gaseous PtI4 | ωB97M-V//PBE0-D3(BJ) (remark: spin-contaminated; the program warned about an electronic state; a species has a lower, rearranged form) | spin multiplicity 2S+1 of the electronic ground state: 1
dimerized silicon (100)-(2×1) whose dimers each carry one hydrogen atom and one NH2 group, the latter always on the same side of the row, reaction NH2* + aniline → NHPh* + NH3 (surface group's replacement), 1.18 nm² supercell | rev-vdW-DF2//r2SCAN+rVV10 (remark: not checked against measurements) | binding energy of the reactant to the surface (negative if bound): -0.61 eV | net energy change from isolated reactants to isolated products: -0.22 eV | energy of the separated products relative to the separated reactants for the best site identified: -0.32 eV | relative energy of the adsorbed product state before desorption (separated reactants = 0): -0.58 eV | energy change on desorption of the product molecule (adsorbed → gas): 0.36 eV
the gas-phase dissociative electron attachment e⁻ + Y(MeCp)2 → Y(MeCp) + MeCp⁻ | B2GP-PLYP-D3(BJ)//ωB97X-D3(BJ) (remark: not checked against measurements; a ground state's spin is unsure) | thermochemical threshold at 0 K: 2.54 eV
the reaction SiH4* → SiH3* + H* on Si-terminated ZrSi2(021) (axes c < a < b) | harmonic transition-state theory on RPBE//rev-vdW-DF2 (remark: DFT didn't follow the whole path; the reactant is unbound in this method, so this means little) | log10 of the forward rate constant in s⁻¹ at 200 °C: 9.3 | log10 of the forward rate constant in s⁻¹ at 300 °C: 9.7 | log10 of the forward rate constant in s⁻¹ at 400 °C: 10.0
bare Cu(111), reaction C11H19O2* + H2 → Hthd + H* at a full inhibitor layer of 2,2,6,6-tetramethyl-3,5-heptanedione (enol) (bound by Hthd → C11H19O2* + ½ H2; 1.3 per nm²), 1.48 nm² cell | rev-vdW-DF2//r2SCAN+rVV10 (remark: r2SCAN+rVV10 missed its lab check on layers' densities and losses) | ΔE‡ (from the adsorbed state): 0.33 eV | TS energy relative to separated reactants: 0.37 eV | energy of the adsorbed products relative to the separated reactants: -0.82 eV | E(separated products) − E(separated reactants): 0.11 eV | energy cost of desorbing the volatile by-product: 0.93 eV
Ge [Fd-3m], ordered alloy with Si on 1 of 8 Ge sites, neutral Ge7Si cell of symmetry P-43m, in shear on (111) along [11-2], other stresses relaxed | r2SCAN | bond length d of the most stretched Ge–Ge pair at a shear strain of 33.2%: 2.547 Å | bond length d of the most stretched Ge–Ge pair at a shear strain of 35%: 2.552 Å
6-atom Ag cluster on the TiN(111) surface terminated with a monolayer of NH substituting for the next N layer, best structure from the search, no reaction with the substrate | RPBE (remark: the same calculation in r2SCAN+rVV10 missed its lab check; a larger cell may hold a lower, longer shape; a cluster changed between flat and heaped in this method; an idealized termination) | binding energy per atom relative to isolated adatoms (positive = bound): 0.92 eV | energy cost of splitting off one atom as an isolated adatom: 1.54 eV | formation energy per atom with respect to bulk metal: 0.76 eV | Eb/n relative to isolated gas-phase atoms (positive = bound): 1.25 eV | fragmentation energy, N → 4 + 2 atoms, both fragments adsorbed: 1.69 eV | fragmentation energy, N → 3 + 3 atoms, both fragments adsorbed: 1.84 eV
gas-phase dissociative ionization e⁻ + InMe2(tBu) → InMe2 + tBu⁺ + 2 e⁻ | PBE0-D3(BJ)//ωB97X-D3(BJ) (remark: not checked against measurements) | thermochemical threshold at 0 K: 8.76 eV
gas-phase reaction TaCl4(OMe) → TaCl4 + OMe | PBE0-D3(BJ) (remark: not checked against measurements) | bond dissociation enthalpy (BDE) at 298 K: 371.1 kJ/mol | entropy of reaction at 298 K and 1 bar: 170 J/(mol K)
gas-phase reaction [Bi(OMe)3]2 → 2 Bi(OMe)3 | ωB97M(2)//PBE0-D3(BJ) (remark: not checked against measurements) | ΔH_298K of dissociation: 83.7 kJ/mol
gas-phase reaction SiI3OC(CH3)(CHC(CH3)(O)) → SiI2OC(CH3)(CHC(CH3)(O)) + I | optB88-vdW//PBE0-D3(BJ) | reaction enthalpy at 298 K: 141.3 kJ/mol
NF3 on a free-standing MoS2 monolayer, molecularly adsorbed at 0.72 per nm² | HSE06-D3//r2SCAN+rVV10 (remark: not checked against measurements) | E_ads (negative for stable adsorption): -0.16 eV
fluorite-type cobalt disilicide [Fm-3m], Co-site Au next to a vacancy on the Co sublattice, at the global minimum of its migration energy profile | PBEsol (remark: not checked against measurements) | algebraically smallest eigenvalue of Pij, the elastic dipole tensor (positive if the crystal expands): 6.5 eV | P2, elastic dipole tensor eigenvalue with P1 ≤ P2 ≤ P3 (positive for expansion): 8.8 eV | elastic dipole tensor, max. principal value (> 0 for expansion): 9.0 eV
nitrogen incorporated in place of oxygen in an amorphous Ga-Zn-O network (Ga-to-Zn ratio of 1 to 5), in place of an O atom that had two Zn neighbors at 1.88 and 1.90 Å and one Ga neighbor at 1.98 Å | HSE06 (relaxed in HSE06) (remark: a learned potential made the glass; not checked against measurements, and a related check on crystals missed; one site in one model; includes a lasting rearrangement of the glass) | donor ionization energy (+1/0): 0.47 eV | charge-state transition level (0/−1) under the CBM: 0.77 eV | charge-state transition level (+1/−1) referenced to the VBM: 1.97 eV | charge-state transition level (+1/0) referenced to the VBM: 2.12 eV | acceptor ionization energy (0/−1): 1.82 eV
the gas-phase ligand exchange Ti(N(CH3)2)4 + Si2H6 → TiH(N(CH3)2)3 + CH3N(CH3)SiH2SiH3 | PBE0-D3(BJ)//ωB97X-D3(BJ) (remark: not checked against measurements; the saddle lies below the separated products) | enthalpy barrier at 298 K with respect to the free reactants on the singlet potential energy surface: 33.5 kJ/mol
single gas-phase pair of neutral Cu and Bi atoms, lowest-energy state found, separate α and β spatial orbitals | scalar-relativistic Hartree-Fock (remark: unlike r2SCAN's) | N↑ − N↓ at 0.35 Å separation: 4
van der Waals stack of 3 GaSe monolayers in AbbA-BccB-CaaC registry, site order: bottom to top, uppercase = anion | optB86b-vdW (remark: not checked against measurements) | calculated E_gap: 1.23 eV
F on O's site in a stack of amorphous Al2O3 between Pt(111) electrodes, N = 9.9×10¹³ cm⁻², 2.5 Å from the electrode's outermost plane at interface 1, site with 2 Al and 1 Pt bonds | LAK (remark: one site in one model; run without spin) | defect-to-electrode electron transfer (Bader charge analysis): 0.44 | Bader charge on F: -0.94 e
chlorinated α-Al2O3(0001), with 5.1 terminal Cl and 5.1 bridging OH per nm², surface Al atom (bonded to 3 O and Cl; 2.1 Å below the surface's top heavy atom; one of 7 alike) | r2SCAN on r2SCAN+rVV10 geometries | ground-state q_Bader(Al): 2.46 e | QTAIM charge of Al in the presence of the core hole, including the hole's charge: 2.87 e
amorphous indium-gallium oxide (1:2 In:Ga), Ga atom (bonded to 5 O; 3.90 Å from the defect) at interstitial H (charge -1; as H on metal; nearest metals Ga at 1.5 Å, Ga at 2.2 Å, Ga at 2.8 Å, Ga at 3.1 Å and Ga at 3.7 Å) | r2SCAN (remark: not checked against measurements; a learned potential made the glass; usually not the lowest form at this charge; includes a lasting rearrangement of the glass; without the cell's charged background, about 0.2 eV higher per unit of positive charge; with the core hole its sign may differ) | initial-state ΔBE(Ga 1s) vs. the Ga mean in the defect-free film: 0.02 eV | change in the atom's initial-state Ga 1s binding energy on introducing the defect: 0.00 eV
β-ZrF4 (100) surface, reaction Zr* + 4 F* + 3 CH3OH(g) → Zr vacancy + ZrF(OCH3)3(g) + 3 HF(g) at a top Zr atom (originally bonded to 6 F), 1.54 nm² surface cell | r2SCAN+rVV10 (remark: this method missed its lab check on which materials etch) | energy change of the overall reaction per etched atom: 4.81 eV
hydroxylated α-cristobalite SiO2(101) (4.9 OH/nm², single silanols), etch step (*O)2GeF2 + H2O(g) → (*O)GeF2(OH) + *OH (H2O breaking the Ge-O back bond; once the site has reacted with 1 HF; Ge in place of the reacting Si atom), 1.63 nm² surface cell | RPBE//r2SCAN+rVV10 (remark: not checked against measurements) | adsorption energy ΔE_ads of the unreacted species (more negative = more strongly bound): 0.12 eV | relative energy of the product (separated reactants = 0): 0.46 eV | energy change on forming the product from the separated reactants at the most favourable site identified: -0.11 eV
amorphous Si3N4 with one added K atom, EF = E_CBM − Eg/2 | r2SCAN+rVV10 on r2SCAN geometries (remark: not checked against measurements; a learned potential made the glass; the guest binds to a flaw of the glass in some cells) | stable charge state q: 1 e
amorphous multicomponent oxide with In, Ga and Zn cations in a mole ratio of 2:1:3, Zn atom (bonded to 4 O at 1.90 to 2.17 Å), pristine, quenched model 1 | r2SCAN with semicore states (remark: such values missed their lab check; a learned potential made the glass) | ⁶⁷Zn quadrupolar coupling constant C_Q: 29.7 MHz